* InSiS₃ in #162: r²SCAN+rVV10 maximum phonon frequency 591 cm-1, average phonon wavenumber 252 cm-1, Debye temperature from the mean phonon frequency 484 K, largest gap in the vibrational density of states (VDOS) 89 cm-1, ZPE 46.9 meV atom⁻¹, isochoric specific heat capacity (298 K) 0.450 J/g·K